Simulation summary

Q: What does PBEsol on r2SCAN geometries give for Pt_Nb substitutional defect in amorphous NbN (averaged over sites) (remark: not checked against measurements; a learned potential made the glass; some hops don't start from their lowest state; some hops end in hardly any well; sites were chosen for an easy hop of the host's atom)?
A: The activation barrier for a jump into an adjacent vacant Nb site is 0.76 eV.

Task: estimate the B3LYP-D4/C-PCM with no outer waters result for [Ce(C4H5NO4)(H2O)6]+ in water (tricapped trigonal prismatic, doublet, ligand bound by 1 amine N and 2 carboxyl O; ligand, in any protonation state: L-aspartate).
Answer: O–H bond length for the most positively charged H 0.970 Å, zero point energy EZP 633.2 kJ/mol and CN of Ce 9

Q: What does transition-state theory on RPBE with r2SCAN+rVV10's prefactor give for a single In adatom at a close-packed step of Cu(100) (remark: the same calculation in r2SCAN+rVV10 missed its lab check on barriers; the prefactor is assumed, and may be tenfold off)?
A: The Γex per path for step descent at 25 °C is 8900 s⁻¹, the Γex per path for step descent at 100 °C is 430000 s⁻¹, the Γex per path for step descent at 250 °C is 3.5e+07 s⁻¹ and the Γex per path for step descent at 400 °C is 4.1e+08 s⁻¹.

Q: What does HISS give for an O vacancy with added H near the interface of amorphous HfO2 on amorphous SiO2 (2.7 Å into the amorphous HfO2 from interface 1) (remark: one site in one model; includes a wider rearrangement of the stack; not checked against measurements)?
A: The energy gain on capture of a free H atom (positive if bound), Fermi level at the a-HfO2 conduction band minimum is 4.22 eV.

Q: What does optB86b-vdW on r2SCAN geometries give for Ge solute in orthorhombic C1 Mo2 (Pbcn) (chemical potentials bounded by the elemental phases or spontaneous vacancy formation, competing compounds not considered) (remark: not checked against measurements)?
A: The equilibrium activation energy for diffusion by the interstitial mechanism, relative to its most stable site (Mo-rich limit) is 2.94 eV and the equilibrium activation energy for diffusion by the interstitial mechanism, relative to its most stable site (C-rich limit) is 3.22 eV.

Q: What does DFT (PBEsol) give for migration of S along a Σ3 [1-10](111) symmetric tilt grain boundary in fcc-Ir (remark: the same calculation in r2SCAN missed its lab check; the defect probably lies lower away from the boundary)?
A: The relative energy of the S interstitial or interstitialcy, referenced to the most stable S state there is 2.60 eV.

Q: What does PBEsol ΔSCF on r2SCAN geometries give for the lanthanum–vacancy complex (La_Ca–V_F) in cubic CaF2 (charge 0, atom: F with 3 Ca at 2.39 Å and 1 La at 2.42 Å, 2.4 Å from the defect) (remark: such values missed their lab check, which had only other elements)?
A: The ΔEB(F 1s) relative to the perfect crystal is 0.22 eV.

Q: What does G0W0@ωB97X-D3(BJ)//ωB97X-D3(BJ) give for gaseous FeO(OH) (name: hydroxooxoiron) (remark: not checked against measurements; a ground state's spin is unsure)?
A: The electron binding energy of occupied level 7, numbered downward from the highest with degenerate levels taken together is 12.1 eV, the electron binding energy of occupied level 8, numbered downward from the highest with degenerate levels taken together is 12.7 eV, the electron binding energy of occupied level 9, numbered downward from the highest with degenerate levels taken together is 14.3 eV, the electron binding energy of occupied level 10, numbered downward from the highest with degenerate levels taken together is 15.6 eV, the electron binding energy of occupied level 11, numbered downward from the highest with degenerate levels taken together is 15.8 eV and the electron binding energy of occupied level 12, numbered downward from the highest with degenerate levels taken together is 16.8 eV.

Q: What does r2SCAN+rVV10 on r2SCAN geometries give for interstitial Zn in amorphous SnO2 (EF − E_VBM = Eg/2) (remark: not checked against measurements; a learned potential made the glass)?
A: The energetically favoured charge state is 2 e.

Task: estimate the r2SCAN meta-GGA result for the germanium–hafnium complex (Ge_Zr–Hf_Zr) in m-ZrO2 (charge -2, atom: O with 1 Ge at 2.03 Å, 1 Zr at 2.05 Å and 1 Hf at 2.07 Å, 2.0 Å from the defect).
Answer: ground-state q_Bader(O) -1.31 e and Δq_Bader(O) relative to the pristine bulk -0.01 e

Q: What does HSE06 hybrid DFT give for interstitial C near the interface of SiO2 on 4H-SiC(1-100) (1.0 Å into the amorphous SiO2 from interface 2, bonded to 1 C + 3 Si at charge +2, bonded to 1 C + 2 Si at charge -2) (remark: one site in one model; its depth differs with its charge)?
A: The total spin magnetization in charge state +2 is 0.00 Bohr magnetons, the nearest-neighbor distance of the C atom, to C, charge state +2 is 1.280 Å and the intrinsic atomic orbital (IAO) partial charge of C in charge state +2 is -0.68 e.

Task: estimate the TASK on r2SCAN geometries result for MgZnO2 (Pmc21) with Al on 12.5% of the Zn sites (2.6×10²¹ cm⁻³) (ordered alloy, periodic array of neutral dopants, at the undoped r2SCAN lattice, no spin-orbit coupling) (remark: not checked against measurements).
Answer: M_rms·V_cell for dopant scattering of electrons (q = 0.96 Å⁻¹, states 1.88 eV from Ec) 30 eV Å³

Q: What does DFT-LDA give for zinc blende ZnO with S on 8.33% of the anion sites (σ = 0, Zn48O44S4 supercell) (remark: not checked against measurements)?
A: The relative energy with respect to the wurtzite phase is 14.7 meV per formula unit.

Task: estimate the RPBE//rev-vdW-DF2 result for the decomposition of adsorbed CH3CH2CH to adsorbed CH3CH2C and adsorbed H on silicon-terminated HfSi(210) (indexed with b < c < a).
Answer: energy barrier for the surface reaction from the adsorbed initial state 1.10 eV

Q: What does HSE06 on r2SCAN geometries give for Li interstitial at the 30° Shockley partial dislocation in cubic C (Fd-3m) (Burgers vector 1/6⟨112⟩, line along ⟨110⟩, glide plane (111), core structure: glide set, with its core atoms paired along the line, one defect per 10.1 Å of line) (remark: not checked against measurements)?
A: The thermodynamically stable defect charge state at the core, midgap Fermi level is 1 e, the most stable charge state in the bulk with the Fermi level at mid-gap is 1 e, the +1/0 charge-state transition energy at the dislocation core, referenced to the bulk valence band edge is 3.55 eV and the 0/-1 charge-state transition energy at the dislocation core, referenced to the bulk valence band edge is 3.84 eV.

Task: estimate the HSE06 on r2SCAN geometries result for an O atom (bonded to 1 In and 2 Ga; 3.04 Å from the defect) at an O vacancy holding one H (charge +1; as H on metal; the missing O was bonded to 2 In and 1 Ga; nearest metals Ga at 1.9 Å, In at 2.3 Å, In at 2.3 Å, Zn at 3.0 Å and In at 3.7 Å) in a-InGaZnO (In:Ga:Zn = 1:2:1) (remark: such values missed their lab check; a learned potential made the glass).
Answer: electric quadrupole coupling constant C_Q of the O-17 nucleus 5.98 MHz

Q: What does ωB97M-V//ωB97X-D3(BJ) give for the gas-phase dissociation MnCp(CO)(OH2)⁻ (in loosely held pieces) → Mn(CO)(OH2) + Cp⁻ (remark: not checked against measurements; spin-contaminated)?
A: The 0 K dissociation energy is 2.26 eV.

Q: What does BEEF-vdW on rescaled rev-vdW-DF2 geometries give for subsurface C interstitial in Si-terminated RhSi(011) with the MnP structure (lattice setting b < a < c, 1.3 × 10¹⁴ C atoms/cm², most stable site at depth 2.15–4.3 Å) (remark: the same calculation in rev-vdW-DF2 missed its lab check on pure metals; a whole plane shifted sideways, so it may depend on the slab's size)?
A: The E_abs (C reference: CH4(g) − 2 H2(g), exothermic if < 0) is 4.23 eV and the energy referenced to carbon adsorbed on the surface is 1.32 eV.

Task: estimate the HSE06 + transition-state theory with r2SCAN prefactors result for H interstitial in amorphous In-Hf-Zn-O (In:Hf:Zn = 3:1:2) (averaged across samples) (remark: a learned potential made the glass; the activation energy is too high, to judge by measurements on In-Ga-Zn oxides).
Answer: Arrhenius Ea of defect diffusivity D, charge +1, 100–400 °C 1.27 eV

Task: estimate the HSE06-D3(BJ)//r2SCAN+rVV10 result for the reaction N-H* + SiMe4 → N-SiMe3* + CH4 (first ligand exchange) on β-Si3N4(0001) slab with 6.0 NH2 and 6.0 NH surface sites per nm² (1.50 nm² supercell) (remark: not checked against measurements).
Answer: adsorption energy E_ads of the reactant (negative = exothermic) -0.48 eV, ΔE_rxn (separated reactants → separated products) -1.06 eV, relative energy of the adsorbed product state before desorption (separated reactants = 0) -1.21 eV and desorption energy of the gaseous byproduct 0.16 eV

Q: What does r2SCAN-D4//ωB97X-D3(BJ) give for the gas-phase ion-pair formation e⁻ + W(CO)5(NMe3) → W(CO)5⁻ + NMe3⁺ + e⁻ (remark: not checked against measurements)?
A: The minimum energy thermochemically required for the reaction at 0 K is 6.63 eV.

Q: What does rev-vdW-DF2 give for SiH4 adsorbed on Ru/Si-terminated CsCl-type RuSi(110) precovered with 3.1 PF3 per nm² (surface cell area 0.97 nm²) (remark: this method missed its lab check on clean surfaces; an adsorbed state may be short-lived; it may split as it lands)?
A: The adsorption energy difference from the bare surface (positive if weaker) is 0.30 eV.

Q: What does rev-vdW-DF2 give for SiCl4 adsorbed at 15.3 Si nm⁻² precoverage on the Ni-terminated δ-Ni2Si(100) surface (axes b<a<c) (surface cell area 1.05 nm²)?
A: The q_Bader(ads) is -0.05 e, the work-function difference between the surface with and without the adsorbate is -0.17 eV and the wavenumber of the stiffest harmonic adsorbate mode is 595 1/cm.

Q: What does HSE06 hybrid DFT give for a zirconium vacancy in zircon-type ZrSiO4 (net spin moment: 2 μB for charge +2, 1 μB for charge +1) (remark: such values missed their lab check)?
A: The spectral width of the emission at T = 0 K (e⁻ capture, initial q = +2) is 0.51 eV.

Q: What does PW6B95-D3(BJ)//ωB97X-D3(BJ) give for gas-phase ligand exchange between BCl(CH3)2 and Al(CH3)3 to form B(CH3)3 and Al(CH3)2Cl (remark: not checked against measurements)?
A: The 298 K activation enthalpy for the singlet channel measured from the separated-reactant asymptote is -24.3 kJ/mol.

Task: estimate the HSE06-D3//r2SCAN+rVV10 result for AlEt3 adsorbed on bare hexagonal La2O3(0001) (molecular adsorption, coverage 0.83 nm⁻²) (remark: not checked against measurements; counts from the monomer, though the vapour can be largely dimers).
Answer: binding energy to the surface (negative if bound) -2.86 eV

Q: What does r2SCAN meta-GGA give for a Ga vacancy near the interface of HfO2 on GaN(0001) (4.2 Å into the GaN from interface 2, the N face, (000-1), of GaN against HfO2, at a site bonded to 4 N, Fermi level at the VBM of GaN, against α-Ga) (remark: one site in one model; the defect moves or rebonds away from this site; includes a wider rearrangement of the stack; not converged with the cell's size; not checked against measurements)?
A: The formation energy (q = +4) is 5.38 eV.

Task: estimate the PBE0-D3(BJ)//ωB97X-D3(BJ) result for the gas-phase dissociative ionization e⁻ + CoCp(CO)(OH2) → CoCp(OH2)⁺ + CO + 2 e⁻ (remark: not checked against measurements; a ground state's spin is unsure).
Answer: minimum energy thermochemically required for the reaction at 0 K 7.34 eV

Q: What does r2SCAN meta-GGA give for an O atom (bonded to 1 In and 2 Ga; 3.71 Å from the defect) at an O vacancy holding two H (charge 0; as two H on metals; the missing O was bonded to 2 In, 1 Ga and 1 Zn; nearest metals In at 2.0 Å, Ga at 2.3 Å, Zn at 2.6 Å, In at 2.6 Å and Zn at 3.5 Å) in amorphous InGaZnO4 with a low mass density of 4.75 g cm⁻³ (remark: such values missed their lab check; a learned potential made the glass; includes a lasting rearrangement of the glass)?
A: The electric quadrupole coupling constant C_Q of the O-17 nucleus is 4.92 MHz and the electric field gradient asymmetry parameter is 0.48.

Q: What does LC-ωPBE-D3(BJ)/SMD//B3LYP-D4 with no outer waters give for the aqueous conversion of [Pb(CH2N5)2(H2O)3] (roughly square pyramidal, singlet, ligand bound by 2 ring N) to [Pb(CH2N5)2(H2O)2] (seesaw, singlet, ligand bound by 2 ring N) (balanced by liquid water; ligand, in any protonation state: 5-aminotetrazolate) (remark: not checked against measurements)?
A: The standard Gibbs energy change at 25 °C is -13.0 kJ/mol.

Q: What does HSE06-D3(BJ)//r2SCAN+rVV10 give for the etch step Cl(g) → Cl (on its neighbour Si), with none of the surface's bonds parted (the first reaction of Cl• near the Si-Si back bond of (*Si)2(*SiCl)SiCl; doped with As; As in place of a subsurface Si, two bonds from the site) on Si(100)-(2×1) passivated with one Cl per dimer atom (two per dimer) (1.18 nm² surface cell) (remark: not checked against measurements; the product is barely a minimum; without the halogen atom's spin-orbit coupling)?
A: The reaction energy referenced to the separated reactants is -2.63 eV.

Task: estimate the LAK on r2SCAN geometries result for a Zn atom (neighbours O at 1.89, 1.92 and 2.05 Å; nearest metal Ga at 2.87 Å; 2.05 Å from the defect) at an O vacancy with one H 2.5 Å away (charge 0; as H on metal; the missing O was bonded to 1 In, 1 Ga and 2 Zn; the metals nearest to the vacant site are Ga at 1.8 Å, Zn at 2.1 Å, In at 2.4 Å, Zn at 2.5 Å and Ga at 3.3 Å) in a-InGaZnO (In:Ga:Zn = 1:1:4) (remark: not checked against measurements; a learned potential made the glass; the isotropic part lacks core polarization; this form is never the stable one in HSE06).
Answer: Fermi contact term a_iso for ⁶⁷Zn 46.7 MHz, ⁶⁷Zn hyperfine principal value (smallest in magnitude) 36.8 MHz, intermediate-magnitude principal value of the ⁶⁷Zn hyperfine tensor 41.3 MHz and principal value of A(⁶⁷Zn) with the largest magnitude 62.1 MHz